DFT results

Compound, Case, Functional, Remark, ¹⁷O quadrupolar coupling constant C_Q [MHz]
a-InGaZnO4 (cooling rate 270 K/ps), "O atom (bonded to 1 In, 1 Ga and 2 Zn; 3.45 Å from the defect) at an O vacancy holding one H (charge -1; as H on metal; the missing O was bonded to 1 In, 1 Ga and 2 Zn; nearest metals Zn at 1.7 Å, Zn at 1.8 Å, Ga at 1.8 Å, In at 2.6 Å and Zn at 3.3 Å)", LAK on r²SCAN geometries, "such values missed their lab check; a learned potential made the glass; it may ionize in a larger cell; metals trap two of the electrons, and in HSE06 such forms are almost never as stable as charge +1; the sign means little, as η is near 1", -2.84